First-principles data

Q: What does DFT (r2SCAN) give for Ca4Sc2O5 (P-3m1)?
A: The formation enthalpy is -2.80 eV per atom.

Q: What does Boltzmann equation in r2SCAN+rVV10, with Be's mass set to 65.4 give for chalcopyrite BeSnN2 (temperature: 300, mass of: Be, mass: 65.4)?
A: The wave-like tunneling fraction of the lattice thermal conductivity at 300 K from the Boltzmann transport equation in r2SCAN with the mass of one element altered is 0.81 %, the four-phonon scattering fraction for heat-carrying modes at 300 K from the Boltzmann transport equation with r2SCAN and an altered atomic mass for one element is 3.6 %, the mean free path above which phonons carry half of the heat at 300 K (Boltzmann transport equation, r²SCAN, altered mass for one element) is 83.2 nm, the r2SCAN phonon thermal conductivity in the a direction at 300 K from Boltzmann transport theory with one element's mass artificially altered is 26.24 W/(m K), the b-direction κ_ph at 300 K from the Peierls–Boltzmann equation at the r²SCAN level, with one element assigned a different atomic mass is 26.24 W/(m K) and the c-axis lattice thermal conductivity at 300 K from the Boltzmann transport equation in r2SCAN with the atomic mass of one element altered is 24.35 W/(m K).

Task: estimate the DFT (r2SCAN) result for SrZr(BO3)2 (R-3).
Answer: calculated bandgap energy 5.27 eV

Task: estimate the r2SCAN+D4 result for (BF3)(SOF2)(CF4)2 (P1).
Answer: formation enthalpy -2.14 eV per atom

Q: What does Boltzmann equation in r2SCAN give for VSe (P6_3/mmc) (remark: without scattering by spins)?
A: The ratio of largest to smallest principal lattice thermal conductivity at 300 K from the phonon Boltzmann equation at the r²SCAN level is 1.56, the smallest principal value of the lattice thermal conductivity tensor at 300 K from the Boltzmann transport equation with r²SCAN is 15.30 W/(m K), the average lattice thermal conductivity at 300 K from the Boltzmann transport equation with r2SCAN is 18.17 W/(m K) and the average lattice thermal conductivity at 300 K for a grain size of 20 nm (r2SCAN) is 7.8 W/(m K).

Q: What does DFT (r2SCAN) give for Ba6PtGeBi (P-6)?
A: The ρ_calc is 6.07 g/cc, the cohesive energy is 3.34 eV per atom and the density of states at the Fermi level is 0.752 per eV per atom.

Task: estimate the r2SCAN+U result for K4NaCaNi6O12 (P1).
Answer: K_0 62 GPa

Task: estimate the DFT (r2SCAN) result for Pd6PH2 (Pmma).
Answer: total magnetic moment per atom 0.00 μB/atom

Task: estimate the DFT (r2SCAN) result for Re14RuOs (P3m1).
Answer: elastic shear modulus 190 GPa and Young's modulus 489 GPa

Task: estimate the DFT (r2SCAN) result for Co3FeO4 (Pm-3m).
Answer: ρ_calc 6.48 g/cc, E_hull (compound itself excluded from the hull) 163 meV atom⁻¹ and cohesive energy 4.89 eV per atom

Q: What does Boltzmann equation in r2SCAN+rVV10 give for Au2SbAsTe2 (Cc) (temperature: 300)?
A: The average lattice thermal conductivity at 300 K from the Boltzmann transport equation with r2SCAN is 2.52 W/(m K), the smallest principal value of the lattice thermal conductivity tensor at 300 K from the Boltzmann transport equation with r²SCAN is 1.37 W/(m K), the ratio of largest to smallest principal lattice thermal conductivity at 300 K from the phonon Boltzmann equation at the r²SCAN level is 2.45, the mean relative spectral width of the phonon modes at 300 K from Boltzmann transport theory at the r²SCAN level is 1.13 % and the coherence fraction κ_C/(κ_P + κ_C) at 300 K from r2SCAN BTE calculations is 2.14 %.

Task: estimate the DFT (r2SCAN) result for the (001) surface plane of Fe2BeAs2 (P2_1/m).
Answer: surface formation energy 0.65 J/m2

Q: What does harmonic phonons (r2SCAN, with PBEsol+U's Born charges) give for Ca3Co2O7 (Cmc2_1)?
A: The lowest Γ-point optical phonon frequency (r2SCAN, negative if imaginary) is 123 1/cm, the ω_max(Γ) (r2SCAN, no LO-TO splitting) is 694 1/cm, the lowest wavenumber of the cell-doubling phonons calculated with r2SCAN (negative if imaginary) is 64 1/cm, the wavenumber of the largest imaginary mode at the r²SCAN level (written as negative, 0 if absent) is 0 1/cm, the highest r2SCAN phonon frequency is 694 1/cm and the r²SCAN mean phonon frequency is 342 1/cm.

Q: What does r2SCAN+rVV10 give for ZnIn3AsSe4 (R3m)?
A: The lowest Γ-point optical vibrational wavenumber is 39 1/cm, the max. Gamma-point phonon frequency (incl. LO/TO splitting) is 244 1/cm and the maximum eigenvalue of the total (electronic + ionic) static dielectric tensor is 9.8.

Task: estimate the DFT (r2SCAN) result for TiW5Re4 (R-3m).
Answer: total magnetic moment per atom 0.00 μB/atom

Task: estimate the DFT (r2SCAN) result for the (2-1-13) surface plane of Ti3ON (R-3).
Answer: electron work function 3.77 eV